HSE06 on r2SCAN geometries predicts that a Zn atom (neighbours O at 1.98, 1.99 and 2.02 Å; H at 1.93 Å; nearest metal Ga at 2.92 Å; 1.77 Å from the defect) at an O vacancy holding one H (charge 0; as H on metal; the missing O was bonded to 2 Ga and 1 Zn; nearest metals Zn at 1.8 Å, Ga at 1.9 Å, Ga at 2.1 Å, Zn at 3.4 Å and Ga at 3.5 Å) in non-crystalline Ga-Zn oxide of metal composition Ga:Zn = 1:1 (remark: not checked against measurements; a learned potential made the glass; the isotropic part lacks core polarization; this form is never the stable one in HSE06) has an isotropic HFCC of ⁶⁷Zn of 66.7 MHz, a ⁶⁷Zn hyperfine principal value (smallest in magnitude) of 61.6 MHz, a principal ⁶⁷Zn hyperfine coupling constant of intermediate magnitude of 62.9 MHz and a largest-magnitude principal value of the ⁶⁷Zn hyperfine tensor of 75.6 MHz.
HSE06 on r2SCAN geometries gives a Zn atom (neighbours O at 1.94, 1.97, 1.98 and 2.07 Å; nearest metal Zn at 2.77 Å; 4.98 Å from the defect) at an O vacancy (charge +1; the missing O was bonded to 1 Ga and 2 Zn; nearest metals Ga at 1.9 Å, Zn at 2.1 Å, Zn at 2.5 Å, Zn at 3.2 Å and Ga at 3.3 Å) in amorphous 1:1:2 indium-gallium-zinc oxide (remark: not checked against measurements; a learned potential made the glass; the isotropic part lacks core polarization; this form is never the stable one in HSE06) an isotropic HFCC of ⁶⁷Zn of 8.6 MHz, a ⁶⁷Zn hyperfine principal value (smallest in magnitude) of 7.7 MHz, a principal ⁶⁷Zn hyperfine coupling constant of intermediate magnitude of 8.3 MHz and a largest-magnitude principal value of the ⁶⁷Zn hyperfine tensor of 9.7 MHz.
HSE06 on r2SCAN geometries predicts that a Zn atom (neighbours O at 1.94, 1.94, 2.12, 2.16 and 2.49 Å; nearest metal Zn at 2.89 Å; 4.74 Å from the defect) at an O vacancy (charge +1; the missing O was bonded to 1 In, 1 Ga and 2 Zn; nearest metals Ga at 1.9 Å, Zn at 2.2 Å, Zn at 2.3 Å, In at 2.5 Å and Zn at 3.3 Å) in am-InGaZnO4 (remark: not checked against measurements; a learned potential made the glass; it may ionize in a larger cell; the isotropic part lacks core polarization; this form is never the stable one in HSE06) has an isotropic HFCC of ⁶⁷Zn of 25.3 MHz, a ⁶⁷Zn hyperfine principal value (smallest in magnitude) of 24.5 MHz, a principal ⁶⁷Zn hyperfine coupling constant of intermediate magnitude of 24.9 MHz and a largest-magnitude principal value of the ⁶⁷Zn hyperfine tensor of 26.7 MHz.
LAK on r2SCAN geometries gives a Zn atom (neighbours O at 1.92, 1.97, 2.00 and 2.00 Å; nearest metal Ga at 3.08 Å; 4.64 Å from the defect) at an O vacancy (charge +1; the missing O was bonded to 1 Ga and 2 Zn; nearest metals Ga at 1.8 Å, Zn at 1.9 Å, Zn at 2.6 Å, Zn at 2.8 Å and Zn at 2.9 Å) in amorphous Ga-Zn oxide (Ga:Zn = 1:5) (remark: not checked against measurements; a learned potential made the glass; the isotropic part lacks core polarization; this form is never the stable one in HSE06) an isotropic HFCC of ⁶⁷Zn of 12.0 MHz, a ⁶⁷Zn hyperfine principal value (smallest in magnitude) of 11.2 MHz, a principal ⁶⁷Zn hyperfine coupling constant of intermediate magnitude of 11.5 MHz and a largest-magnitude principal value of the ⁶⁷Zn hyperfine tensor of 13.4 MHz.
r2SCAN meta-GGA gives a Zn atom (neighbours O at 1.99, 1.99, 2.00 and 2.05 Å; H at 1.96 Å; nearest metal Ga at 2.77 Å; 1.96 Å from the defect) at an O vacancy holding two H (charge +1; as two H on metals; the missing O was bonded to 4 Zn; nearest metals Zn at 1.8 Å, Zn at 1.9 Å, Zn at 1.9 Å, Zn at 2.1 Å and Ga at 3.5 Å) in amorphous 5:1:6 indium-gallium-zinc oxide (remark: a learned potential made the glass; the structure isn't a minimum in HSE06; the isotropic part lacks core polarization; this form is never the stable one in HSE06) an isotropic HFCC of ⁶⁷Zn of -10.8 MHz, a ⁶⁷Zn hyperfine principal value (smallest in magnitude) of -6.8 MHz, a principal ⁶⁷Zn hyperfine coupling constant of intermediate magnitude of -9.1 MHz and a largest-magnitude principal value of the ⁶⁷Zn hyperfine tensor of -16.6 MHz.
r2SCAN meta-GGA gives a Zn atom (neighbours O at 1.89, 1.96 and 1.97 Å; nearest metal Zn at 2.58 Å; 1.96 Å from the defect) at an O vacancy holding one H (charge 0; as H on metal; the missing O was bonded to 4 Zn; nearest metals Zn at 2.0 Å, Zn at 2.0 Å, Zn at 2.0 Å, Zn at 2.2 Å and Zn at 3.2 Å) in amorphous 1:3:6 indium-gallium-zinc oxide (remark: not checked against measurements; a learned potential made the glass; it may ionize in a larger cell; the isotropic part lacks core polarization; this form is never the stable one in HSE06) an isotropic HFCC of ⁶⁷Zn of 268 MHz, a ⁶⁷Zn hyperfine principal value (smallest in magnitude) of 257 MHz, a principal ⁶⁷Zn hyperfine coupling constant of intermediate magnitude of 260 MHz and a largest-magnitude principal value of the ⁶⁷Zn hyperfine tensor of 287 MHz.
HSE06 on r2SCAN geometries predicts that a Zn atom (neighbours O at 1.95, 1.96, 1.97, 2.11 and 2.50 Å; nearest metal Zn at 2.90 Å; 4.11 Å from the defect) at an O vacancy (charge +1; the missing O was bonded to 2 Ga and 2 Zn; nearest metals Ga at 1.8 Å, Zn at 2.1 Å, Ga at 2.4 Å, Zn at 2.5 Å and Ga at 3.4 Å) in amorphous Ga-Zn oxide (Ga:Zn = 2:1) (remark: not checked against measurements; a learned potential made the glass; the isotropic part lacks core polarization; this form is never the stable one in HSE06) has an isotropic HFCC of ⁶⁷Zn of 12.2 MHz, a ⁶⁷Zn hyperfine principal value (smallest in magnitude) of 11.5 MHz, a principal ⁶⁷Zn hyperfine coupling constant of intermediate magnitude of 11.6 MHz and a largest-magnitude principal value of the ⁶⁷Zn hyperfine tensor of 13.4 MHz.
HSE06 on r2SCAN geometries gives a Zn atom (neighbours O at 1.90, 1.91, 1.92 and 2.43 Å; nearest metal Ga at 2.96 Å; 4.39 Å from the defect) at an O vacancy (charge +1; the missing O was bonded to 3 Ga; nearest metals Ga at 1.6 Å, Ga at 1.9 Å, Ga at 2.4 Å, Zn at 3.5 Å and Zn at 3.7 Å) in non-crystalline Ga-Zn oxide of metal composition Ga:Zn = 1:2 (remark: not checked against measurements; a learned potential made the glass; the isotropic part lacks core polarization; this form is never the stable one in HSE06) an isotropic HFCC of ⁶⁷Zn of 6.8 MHz, a ⁶⁷Zn hyperfine principal value (smallest in magnitude) of 6.2 MHz, a principal ⁶⁷Zn hyperfine coupling constant of intermediate magnitude of 6.5 MHz and a largest-magnitude principal value of the ⁶⁷Zn hyperfine tensor of 7.8 MHz.
r2SCAN meta-GGA gives a Zn atom (neighbours O at 1.89, 1.97 and 2.01 Å; nearest metal In at 2.77 Å; 4.78 Å from the defect) with the most spin in its sphere at an O vacancy holding one H (charge 0; as H on metal; the missing O was bonded to 1 In, 1 Ga and 2 Zn; nearest metals Ga at 1.6 Å, Zn at 1.9 Å, In at 2.6 Å, Zn at 2.6 Å and Zn at 3.6 Å) in amorphous 1:3:2 indium-gallium-zinc oxide (remark: not checked against measurements; a learned potential made the glass; it may ionize in a larger cell; the isotropic part lacks core polarization; this form is never the stable one in HSE06) an isotropic HFCC of ⁶⁷Zn of 384 MHz, a ⁶⁷Zn hyperfine principal value (smallest in magnitude) of 372 MHz, a principal ⁶⁷Zn hyperfine coupling constant of intermediate magnitude of 375 MHz and a largest-magnitude principal value of the ⁶⁷Zn hyperfine tensor of 406 MHz.
LAK on r2SCAN geometries gives a Zn atom (neighbours O at 1.89, 1.99 and 2.06 Å; nearest metal Zn at 2.82 Å; 2.08 Å from the defect) with the most spin in its sphere at an O vacancy (charge +1; the missing O was bonded to 1 In, 1 Ga and 2 Zn; nearest metals Zn at 2.1 Å, Zn at 2.1 Å, In at 2.5 Å, Ga at 2.9 Å and Ga at 3.2 Å) in amorphous 3:1:2 indium-gallium-zinc oxide (remark: not checked against measurements; a learned potential made the glass; it may ionize in a larger cell; the isotropic part lacks core polarization; this form is never the stable one in HSE06) an isotropic HFCC of ⁶⁷Zn of 300 MHz, a ⁶⁷Zn hyperfine principal value (smallest in magnitude) of 290 MHz, a principal ⁶⁷Zn hyperfine coupling constant of intermediate magnitude of 292 MHz and a largest-magnitude principal value of the ⁶⁷Zn hyperfine tensor of 317 MHz.
LAK on r2SCAN geometries predicts that a Zn atom (neighbours O at 1.85, 1.87 and 2.24 Å; nearest metal Zn at 2.67 Å; 2.44 Å from the defect) at an O vacancy (charge +1; the missing O was bonded to 2 In and 2 Zn; nearest metals In at 2.0 Å, Zn at 2.4 Å, In at 2.5 Å, Zn at 2.7 Å and Zn at 2.8 Å) in non-crystalline In-Zn oxide of metal composition In:Zn = 1:3 (remark: not checked against measurements; a learned potential made the glass; it may ionize in a larger cell; the isotropic part lacks core polarization; this form is never the stable one in HSE06) has an isotropic HFCC of ⁶⁷Zn of 41.2 MHz, a ⁶⁷Zn hyperfine principal value (smallest in magnitude) of 33.6 MHz, a principal ⁶⁷Zn hyperfine coupling constant of intermediate magnitude of 40.3 MHz and a largest-magnitude principal value of the ⁶⁷Zn hyperfine tensor of 49.6 MHz.
r2SCAN meta-GGA predicts that a Zn atom (neighbours O at 1.95, 1.98, 2.00 and 2.08 Å; H at 1.75 Å; nearest metal In at 3.07 Å; 1.75 Å from the defect) at interstitial H (charge 0; as H on metal; nearest metals Zn at 1.7 Å, In at 2.2 Å, In at 2.8 Å, In at 3.0 Å and Ga at 3.2 Å) in amorphous In-Ga-Zn oxide (In:Ga:Zn = 10:1:1) (remark: a learned potential made the glass; the structure isn't a minimum in HSE06; the isotropic part lacks core polarization; this form is never the stable one in HSE06) has an isotropic HFCC of ⁶⁷Zn of -38.4 MHz, a ⁶⁷Zn hyperfine principal value (smallest in magnitude) of -22.6 MHz, a principal ⁶⁷Zn hyperfine coupling constant of intermediate magnitude of -38.0 MHz and a largest-magnitude principal value of the ⁶⁷Zn hyperfine tensor of -54.7 MHz.